Calculated properties

WS2 stack of 5 layers with layer stacking AbA BcB CaC AbA BaB, sites lettered from the bottom, sites labeled bottom to top, uppercase for anions and lowercase for cations | optB86b-vdW (remark: not checked against measurements; this method probably binds layers somewhat too strongly) | interlayer binding energy (per interface) 25.18 meV/Å²
van der Waals heterostructure of monolayer SnSe2 on polar monolayer Al2Se3 (α-In2Se3 structure), 1×1 stacked on 1×1, lattice mismatch accommodated by straining the polar layer, polarized away from SnSe2 with its sixfold-coordinated side in contact | rev-vdW-DF2 (remark: not checked against measurements; sensitive to the choice of valence shells) | interlayer binding energy 17.75 meV/Å² | interlayer spacing between the facing atomic planes 3.050 Å
bilayer of GaSe-type GaInS2 (S-Ga-In-S from the bottom) on GaSe sliding from AbbA BaaB to AbbA CbbC stacking, stacking sequence read from the bottom up, capital letters denote anions, lattice-matched by strain | LDA (remark: not checked against measurements; the LDA lacks long-range dispersion) | interlayer binding energy (in AbbA CbbC stacking) 8.93 meV/Å²
a 5-layer stack of MoS2 in AbA CaC AcA CaC AcA stacking, sites lettered from the bottom, anions in capitals | optB86b-vdW (remark: not checked against measurements; this method probably binds layers somewhat too strongly) | interlayer binding energy (per interface) 25.31 meV/Å²
a bilayer of ZrSSe (S-Zr-Se from the bottom) on ZrSSe (Se-Zr-S from the bottom) sliding from AcB CbA to AcB AcB stacking, sites lettered from the bottom, anions in capitals | LDA (remark: not checked against measurements; the LDA lacks long-range dispersion) | interlayer binding energy (in AcB AcB stacking) 12.28 meV/Å²
PtSe2 monolayer on a polar single-layer CuBiP2S6 substrate, polar layer strained into a √3×√3 on 1×1 coincidence cell at 30° rotation, its side without copper facing PtSe2 and its dipole pointing the opposite way | rev-vdW-DF2 (remark: not checked against measurements; sensitive to the choice of valence shells) | interlayer binding energy 17.05 meV/Å² | interlayer spacing between the facing atomic planes 3.050 Å
a 3-layer stack of α-In2Se3 (fourfold side down) in AbBcA CaAbC BcCaB stacking, sites lettered from the bottom, anions in capitals | r²SCAN+rVV10 (remark: not checked against measurements; rough, as the gap is nearly or fully closed) | interlayer binding energy (per interface) 16.51 meV/Å² | electrostatic potential step (vacuum above minus below) -2964.8 mV | out-of-plane 2D polarization (positive upward) -26.251 pC/m
AbA CaC AcA CaC AcA-stacked 5-layer WSe2, sites labeled bottom to top, uppercase for anions and lowercase for cations | optB86b-vdW (remark: not checked against measurements; sensitive to the choice of valence shells) | interlayer binding energy (per interface) 25.28 meV/Å²
an antiparallel bilayer of GaSe-type GaTe sliding from AbbA BaaB to AbbA CbbC stacking, sites lettered from the bottom, anions in capitals | r²SCAN+rVV10 (remark: not checked against measurements) | interlayer binding energy (in AbbA BaaB stacking) 14.51 meV/Å² | sliding barrier (out of AbbA BaaB stacking) 18.30 meV per unit cell | sliding barrier per area (out of AbbA BaaB stacking) 1.280 meV/Å² | sliding barrier (out of AbbA CbbC stacking) 16.88 meV per unit cell
few-layer MoSe2 (N = 3) with an AbA-BcB-CaC stacking pattern, sites labeled bottom to top, uppercase for anions and lowercase for cations | optB86b-vdW (remark: not checked against measurements; sensitive to the choice of valence shells) | interlayer binding energy (per interface) 24.95 meV/Å²